Computed values

Q: What does HSE give for the C-Li pair (C(N)–Li(Al)) in aluminum nitride (remark: C_N–Li_Al can rearrange into a lower defect)?
A: The complex binding energy (positive means attraction) for C(N) (q = 0) + Li(Al) (q = -1) → (C(N)–Li(Al)) (q = -1) is 1.18 eV, the complex binding energy (positive means attraction) for C(N) (q = -1) + Li(Al) (q = -1) → (C(N)–Li(Al)) (q = -2) is 0.58 eV and the complex binding energy (positive means attraction) for C(N) (q = -1) + Li(Al) (q = -2) → (C(N)–Li(Al)) (q = -3) is -1.63 eV.